Simulation summary

We ran GGA-PBEsol on the (0001) face of CuAu2 [No. 164] (13.3 Å slab) and found that its workfunction is 4.99 eV.

We ran GGA-PBE on the (001) surface of FeAsS [P21/c] (5.3 Å film) (remark: doubtful) and found that its workfunction is 4.65 eV.

We ran AM05 on the (001) surface of Sr2AgO4 [I4/mmm] (6.2 Å film) and found that its workfunction is 3.74 eV.

We ran GGA-PBEsol on the (001) surface of CrSi [P213] (4.5 Å film) and found that its workfunction is 4.65 eV. Experiment gives CrSi (P213) a work function of 3.47 eV (298 K).

When P substituting for S in a sheet of Ge2SSe (under -1.2% of biaxial strain in its plane, 12.5% P) is calculated with GGA-PBE, the workfunction is 4.77 eV.

We ran rev-vdW-DF2 on the (110) surface of Ti [Fm-3m] (8.6 Å film) and found that its workfunction is 3.37 eV. In experiments on Ti (P63/mmc), the work function is 4.33 eV (clean surface in vacuum).

When the (010) surface of PdNiGe [Amm2] (16.6 Å film) is calculated with GGA-PBE, the workfunction is 4.64 eV.

We ran GGA-PBEsol on the (111) face of NiAs2 [No. 225] (10.0 Å slab) and found that its workfunction is 4.81 eV.

When the (010) surface of NbVC [P21/m] (7.5 Å film) is calculated with GGA-PBEsol, the workfunction is 3.51 eV.

When the (001) surface of Ni2Ge [Pnma] (10.9 Å film) is calculated with GGA-PBE, the workfunction is 4.51 eV.

When the (11-20) surface of MgRuN2 [R3m] (6.5 Å film) is calculated with r²SCAN+rVV10, the workfunction is 3.98 eV.

We ran GGA-PBEsol on the (010) face of Ni3CoSi2 [No. 11] (3.7 Å slab) and found that its workfunction is 4.80 eV.

When the (110) face of B2 RhFe (6.3 Å slab) is calculated with GGA-PBEsol, the workfunction is 4.99 eV.

We ran GGA-PBE on the (111) surface of In [Im-3m] (9.9 Å film) and found that its workfunction is 3.77 eV. In experiments on In (I4/mmm), the work function is 4.2 eV.

We ran GGA-PBE on an atomically thin sheet of SnTiZr2S5Se3 (remark: doubtful) and found that its workfunction is 5.87 eV.

We ran r2SCAN meta-GGA on the (100) surface of TaNbP2 [Imm2] (5.0 Å film) and found that its workfunction is 4.62 eV.

When the (10-10) face of α-Hf (10.9 Å slab) is calculated with rev-vdW-DF2, the workfunction is 4.12 eV. Experiment gives Hf (P63/mmc) a work function of 3.53 eV (Richardson plot, bulk metal, thermionic emission).

When a P substitutional on S (P_S) in a sheet of TiHfS2Se2 (1 in every 12 substituted) is calculated with AM05, the workfunction is 5.90 eV.

We ran GGA-PBE on the (001) surface of rutile VO2 [P42/mnm] (4.2 Å film) and found that its workfunction is 4.88 eV. When VO2 (P21/c) is measured, the work function is 4.81 eV.

We ran GGA-PBE on the (001) face of Ruddlesden-Popper MnSr2O4 (12.5 Å slab) (remark: not the ground state; doubtful) and found that its workfunction is 3.35 eV.

We ran GGA-PBE on the (110) surface of TiWSi4 [F222] (8.1 Å film) and found that its workfunction is 4.29 eV.

We ran GGA-PBEsol on the (010) face of Ni2Pt2MoTi [No. 8] (5.5 Å slab) and found that its workfunction is 4.49 eV.

We ran rSCAN on the (001) face of FeSi-type RuSi [No. 198] (9.5 Å slab) and found that its workfunction is 4.70 eV.

We ran GGA-PBEsol on a sheet of ZrTiTe2Se2 and found that its workfunction is 5.05 eV.

We ran PBE+D4 on the (010) face of ordered In0.5Ga0.5Sb [No. 8] (5.7 Å slab) and found that its workfunction is 4.37 eV.

When the (100) face of NiPdSi2 [No. 31] (8.5 Å slab) is calculated with GGA-PBE, the workfunction is 4.70 eV.

We ran r²SCAN+rVV10 on the (10-10) face of ordered W0.5Mo0.5Si [No. 164] (8.1 Å slab) and found that its workfunction is 4.71 eV.

We ran GGA-PBEsol on a slab cut parallel to the (0001) plane of Ag (thickness ~7 Å, In replacing the outermost Ag atoms) and found that its workfunction is 3.74 eV.

We ran GGA-PBE on the (010) surface of Si3GeC2 [Cc] (15.1 Å film) and found that its workfunction is 4.85 eV.

We ran GGA-PBE on a neutral Sb-site vacancy (V_Sb) in a sheet of BiSbSeTe2 (35 atoms per supercell) and found that its workfunction is 5.24 eV.

We ran GGA-PBE on the (110) face of PdNbY [No. 107] (9.1 Å slab) and found that its workfunction is 2.75 eV.

We ran r2SCAN meta-GGA on a slab cut parallel to the (0001) plane of SnPb3 (thickness ~11 Å, Cu replacing the outermost Pb atoms) and found that its workfunction is 4.55 eV.